Simulation summary

r²SCAN + SOC gives electron transport in cubic pyrochlore Bi2Ti2O7 a thermopower S with 1e+18 carriers/cm³ at 600 K of -758 uV/K, a thermopower S with 1e+19 carriers/cm³ at 600 K of -560 uV/K, a thermopower S with 1e+20 carriers/cm³ at 600 K of -363 uV/K and a thermopower S with 1e+21 carriers/cm³ at 600 K of -174 uV/K.
r²SCAN predicts that AgZnAlF6 (space group P-31c, #163) (T = 300 K) has an a-axis κph within one 100 nm crystallite of 1.8 W/m·K, a single-grain lattice thermal conductivity κl (b axis, 100 nm grain) of 1.8 W/m·K and a κL ∥ c (within one 100 nm grain) of 0.88 W/m·K.
r²SCAN gives SrCu(TeO3)2 (space group C2/c, #15) (T = 300 K) a phonon frequency below which 50% of the heat is carried of 46 cm⁻¹ and a phonon frequency below which 90% of the heat is carried of 190 cm⁻¹.
r²SCAN+rVV10 gives AgBi4S7 (space group Cm, #8) a DOS(EF) (with SOC) of 0.37 per eV per atom.
r²SCAN + SOC gives CdGa4As4S (space group R3m, #160) (remark: The undoped crystal's own electrons and holes change the coefficient by 10 μV/K or more up to 10¹⁸ per cm³ at 900 K, and the second set's often at heavier doping and lower temperature too. Those values hang on the gap, and on giving electrons and holes the same relaxation time. r2SCAN usually makes a gap too narrow. HSE06 gives these bands a gap of 1.17 eV) a Seebeck coefficient S of the undoped material at 600 K of -514 uV/K and a Seebeck coefficient S of the undoped material at 900 K of -366 uV/K.
r²SCAN gives Heusler Ni2VAl a root-mean-square displacement of Ni along one axis at 298 K of 0.116 Å, a root-mean-square displacement of V along one axis at 298 K of 0.073 Å and a root-mean-square displacement of Al along one axis at 298 K of 0.087 Å.
r²SCAN gives Nb6Ni16Ge7 (space group Fm-3m) an unscreened plasma energy ħω_pl of 1.9 eV, an rms Fermi velocity √⟨v_F²⟩ of 0.16 ×10⁶ m/s, an ω_log of 18 meV, a ħω̄_2 of 20 meV, a λ⟨(ħω)²⟩ of 140 meV² and a phonon energy ħω where cumulative λ(ω) reaches λ/2 of 18 meV.
HSE06 + SOC gives electrons in BaAlGeF (space group P4/nmm) a thermopower S with 1e+18 carriers/cm³ at 600 K of 34 uV/K, a thermopower S with 1e+19 carriers/cm³ at 600 K of 33 uV/K, a thermopower S with 1e+20 carriers/cm³ at 600 K of 23 uV/K and a thermopower S with 1e+21 carriers/cm³ at 600 K of -29 uV/K.
PBEsol+U gives MgMo2O4 (space group Fd-3m, #227) a frequency of the strongest IR mode of 435 cm⁻¹, a maximum IR mode intensity of 2912 km/mol, a combined IR intensity of all vibrational modes of 4269 km/mol and a maximum polar-mode LO frequency ωLO of 653 cm⁻¹.
r²SCAN+rVV10 predicts that CdInPS (space group R3m, #160) has a first moment of the normalized cadmium partial phonon density of states of 97 cm⁻¹, a first moment of the normalized indium partial phonon density of states of 123 cm⁻¹, a first moment of the normalized phosphorus partial phonon density of states of 295 cm⁻¹ and a first moment of the normalized sulfur partial phonon density of states of 246 cm⁻¹.
r²SCAN gives CaTaO2N (space group Pmc21) (at 600 K) a phonon frequency below which 50% of the heat is carried for a grain size of 100 nm of 82 cm⁻¹ and a phonon frequency below which 90% of the heat is carried for a grain size of 100 nm of 653 cm⁻¹.
r²SCAN predicts that Nd3Si2S8I (space group C2/c, #15) has an averaged Nd self-IFC of 104 N/m, an averaged Si self-IFC of 324 N/m, an averaged S self-IFC of 148 N/m and an averaged I self-IFC of 47 N/m.
r²SCAN+rVV10 gives KLaSiS4 (space group P2_1, #4) a gravimetric heat capacity at constant volume (298 K) of 0.462 kJ/(kg K).
r²SCAN+rVV10 gives BiSiTe3 (space group R-3, #148) (T = 300 K) a phonon frequency below which 50% of the heat is carried for a grain size of 100 nm of 30 cm⁻¹ and a phonon frequency below which 90% of the heat is carried for a grain size of 100 nm of 82 cm⁻¹.
r²SCAN + SOC predicts that holes in the valence band of C6H8AgIN2 (space group P-1, #2) has a thermopower S with 1e+18 carriers/cm³ at 600 K of 657 uV/K, a thermopower S with 1e+19 carriers/cm³ at 600 K of 459 uV/K, a thermopower S with 1e+20 carriers/cm³ at 600 K of 258 uV/K and a thermopower S with 1e+21 carriers/cm³ at 600 K of 37 uV/K.
r²SCAN + SOC predicts that holes in the valence band of La2MgPdO6 (space group P2_1/c, #14) has a thermopower S with 1e+18 carriers/cm³ at 600 K of 779 uV/K, a thermopower S with 1e+19 carriers/cm³ at 600 K of 580 uV/K, a thermopower S with 1e+20 carriers/cm³ at 600 K of 383 uV/K and a thermopower S with 1e+21 carriers/cm³ at 600 K of 192 uV/K.
HSE06 gives KAs4O6I (space group P6/mmm) an optical permittivity ε_opt of 3.98, a refraction index of 2.00, a n_max − n_min of 0.372, a sub-bandgap reflectance of 0.110 and an electronic polarisability of 25.8 Å³ per formula unit.
r²SCAN+rVV10 predicts that Ca4SbNTe (space group Cmcm, #63) has a root-mean-square displacement of Ca along one axis at 0 K of 0.052 Å, a root-mean-square displacement of Sb along one axis at 0 K of 0.039 Å, a root-mean-square displacement of N along one axis at 0 K of 0.059 Å and a root-mean-square displacement of Te along one axis at 0 K of 0.040 Å.
r²SCAN gives the N(1s) photoemission peak of Sr3P6O6N8 (space group P-3, #147) (reference: TiN, in space group 225) a binding energy with respect to the top of the valence band of 396.50 eV, a core-level shift of -0.67 eV, an initial-state shift of -2.63 eV and a final-state relaxation component of ΔBE of 1.96 eV.
r²SCAN gives BaMo2O4(PO4)2 (space group P2_1/c, #14) an energy above hull (E_hull) of 0.0 meV per atom, an E_coh of 5.64 eV/atom and a crystallographic density Dx of 4.22 g cm⁻³.
r²SCAN+U predicts that ZnNi2O4 (space group I41/a) has a root-mean-square displacement of Zn along one axis at 0 K of 0.040 Å, a root-mean-square displacement of Ni along one axis at 0 K of 0.035 Å and a root-mean-square displacement of O along one axis at 0 K of 0.051 Å.
r²SCAN predicts that BaPd (space group Cmcm, #63) has a ħω_ph at 50% of cumulative ρ(77 K) of 7.1 meV.
r²SCAN predicts that KNdW2O8 (space group C2/m, #12) (remark: without LO-TO splitting) has a highest-frequency Γ mode without LO–TO splitting of 930 cm⁻¹.
r²SCAN + SOC predicts that holes in Sr5CaSe6 (space group C2/m) has a thermopower S with 1e+18 carriers/cm³ at 900 K of 659 uV/K, a thermopower S with 1e+19 carriers/cm³ at 900 K of 461 uV/K, a thermopower S with 1e+20 carriers/cm³ at 900 K of 269 uV/K and a thermopower S with 1e+21 carriers/cm³ at 900 K of 114 uV/K.